Calculated properties

At the r2SCAN level, the (100) facet of ScNiCu [Cmcm] (3.9 Å thick film) shows a specific surface energy of 1.8 J/m2.

According to r2SCAN, the (11-20) facet of Mg2Pb3S3Se2 [R-3m] (4.0 Å thick film) has a specific surface energy of 0.2 J/m2.

According to r²SCAN+rVV10, the (11-20) facet of Pb2TaRuO6 [R-3] (5.6 Å thick film) (remark: doubtful: it includes the strain energy of another functional's geometry) has a specific surface energy of 1.0 J/m2.

At the HSE06 level, the (100) facet of ZrTi2Nb6 [C2/m] (9.6 Å thick film) (remark: doubtful: it includes the strain energy of another functional's geometry) shows a specific surface energy of 2.5 J/m2.

According to r2SCAN, the (10-10) facet of Sc3IrGa5 [P-62m] (5.7 Å thick film) has a specific surface energy of 1.6 J/m2.

According to HISS, the (110) facet of Y2CuO4 [Cmce] (4.9 Å thick film) (remark: doubtful: it includes the strain energy of another functional's geometry) has a specific surface energy of 1.8 J/m2.

At the LDA level, the (10-10) surface of LaScP2 [R-3m] (11.5 Å film) (remark: doubtful: it includes the strain energy of another functional's geometry) shows a specific surface energy of 1.6 J/m2.

According to PET-OMAD-S (machine-learned potential), the (110) facet of RuPt8 [I4/mmm] (11.7 Å thick film) has a specific surface energy of 2.0 J/m2.

At the HSE06 level, the (10-10) facet of Ti3Nb3GeSi2 [P-62m] (5.9 Å thick film) (remark: doubtful: it includes the strain energy of another functional's geometry) shows a specific surface energy of 2.8 J/m2.

According to LDA, the (110) facet of Y3AgCu2 [P4/mmm] (9.8 Å thick film) (remark: doubtful: it includes the strain energy of another functional's geometry) has a specific surface energy of 1.2 J/m2.

According to SevenNet-0 (machine-learned potential), the (110) facet of Ti2TaMn3 [P4/mmm] (4.2 Å thick film) has a specific surface energy of 2.4 J/m2.

According to HSE06, the (100) surface of SrNiGa3 [I4mm] (4.3 Å film) (remark: doubtful: it includes the strain energy of another functional's geometry) has a specific surface energy of 1.0 J/m2.

At the MACE-MPA-0 (machine-learned potential) level, the (110) surface of Ti5WMn4 [P4/mmm] (4.2 Å film) shows a specific surface energy of 2.1 J/m2.

According to SevenNet-0 (machine-learned potential), the (11-20) surface of BaSrPt [P3m1] (8.8 Å film) has a specific surface energy of 0.3 J/m2.

At the N12 level, the (100) facet of MgZn2WN4 [I-42m] (11.7 Å thick film) (remark: doubtful: it includes the strain energy of another functional's geometry) shows a specific surface energy of 2.1 J/m2.

According to HSE06, the (010) facet of CdHgZn3Te5 [Cm] (4.4 Å thick film) has a specific surface energy of 0.2 J/m2.

At the MEAM (force field) level, the (110) facet of Co3Pt5 [P4/mmm] (7.6 Å thick film) shows a specific surface energy of 2.3 J/m2.

At the LDA+U level, the (11-20) facet of CoAs2O6 [P-31m] (9.6 Å thick film) (remark: not the ground state; doubtful: it includes the strain energy of another functional's geometry) shows a specific surface energy of 1.6 J/m2.

According to r2SCAN, the (10-10) facet of Pd2Ag7 [P-31m] (4.3 Å thick film) has a specific surface energy of 1.3 J/m2.

According to MACE-MPA-0 (machine-learned potential), the (110) facet of W4Cr5 [I4/mmm] (12.6 Å thick film) has a specific surface energy of 2.8 J/m2.

At the r2SCAN level, the (110) facet of AgZn2Ga [P4/mmm] (9.6 Å thick film) shows a specific surface energy of 0.4 J/m2.

According to PBEsol, the (001) facet of Tl2Pd3Se4 [Fmmm] (12.0 Å thick film) has a specific surface energy of 0.1 J/m2.

At the r2SCAN level, the (11-20) surface of NiCuF6 [R-3] (7.3 Å film) (remark: doubtful) shows a specific surface energy of 0.8 J/m2.

According to r2SCAN, the (010) facet of Sr3Au2Ga4 [C2/m] (4.5 Å thick film) has a specific surface energy of 0.8 J/m2.

At the r²SCAN+rVV10 level, the (110) facet of cobalt(II) chromate (CoCrO4) [Cmcm] (13.4 Å thick film) (remark: doubtful: it includes the strain energy of another functional's geometry) shows a specific surface energy of 1.7 J/m2.

According to WC, the (010) facet of TiSiGe [Fdd2] (6.5 Å thick film) (remark: doubtful: it includes the strain energy of another functional's geometry) has a specific surface energy of 2.0 J/m2.

According to PBEsol, the (110) surface of Fe4CoPd2Ni [P4mm] (3.7 Å film) has a specific surface energy of 2.3 J/m2.

According to r2SCAN, the (100) surface of SrCu2As2 [P4/nmm] (4.2 Å film) has a specific surface energy of 0.7 J/m2.

According to PBEsol, the (110) facet of MgSc2Hf [P4/mmm] (11.3 Å thick film) has a specific surface energy of 1.3 J/m2.

According to HISS, the (10-11) facet of Nb6Cu7 [R-3m] (8.4 Å thick film) (remark: doubtful: it includes the strain energy of another functional's geometry) has a specific surface energy of 2.2 J/m2.

According to PBEsol, the (100) facet of MnNi3 [I4/mmm] (3.5 Å thick film) has a specific surface energy of 2.6 J/m2.

At the rigid-ion Morse (force field) level, the (010) surface of SrMg2O3 [Immm] (8.3 Å film) shows a specific surface energy of 0.9 J/m2.